DFT results

Pt$_2$S$_2$Se$_4$Zr [C2/m] by r2SCAN+D3(BJ) -> ΔE$_f$ -0.85 eV per atom
double perovskite strontium aluminum tantalate [Fm$\bar{3}$m] by vdW-DF-C09 -> ΔE$_f$ -3.43 eV per atom
MoN$_2$V [P$\bar{6}$] by vdW-DF2 -> ΔE$_f$ -0.69 eV per atom
Zr$_2$CS (zirconium carbosulfide) [R3m] by LDA -> ΔE$_f$ -1.61 eV per atom
CaCd$_2$O$_3$ [P$\bar{3}$m1] by RPA@r2SCAN -> ΔE$_f$ -1.94 eV per atom
SrSc2HfO6 [R3] by HSE06 -> ΔE$_f$ -3.53 eV per atom
WOCl$_4$ (tungsten(VI) oxytetrachloride) [I4] by vdW-DF2 -> ΔE$_f$ -1.50 eV per atom [observed: formation enthalpy = -671.1 kJ/mol (tetragonal, 298 K)]
AgLa$_2$ [I4/mmm] by BLYP -> ΔE$_f$ -0.16 eV per atom
ordered Hf$_{0.75}$Zr$_{0.25}$O$_2$ [P$\bar{4}$3m] by LDA -> ΔE$_f$ -3.87 eV per atom
ordered In$_{0.2}$Al$_{0.8}$Sb [I$\bar{4}$] by r2SCAN+D3(BJ) (remark: doubtful: it includes the strain energy of another functional's geometry) -> ΔE$_f$ -0.23 eV per atom
F$_2$N$_2$O$_6$Ti [P$\bar{3}$] by MS1 (remark: doubtful: it includes the strain energy of another functional's geometry) -> ΔE$_f$ -0.76 eV per atom
BiGeV [I4mm] by PET-OMAD-S (machine-learned potential) -> ΔE$_f$ 0.16 eV per atom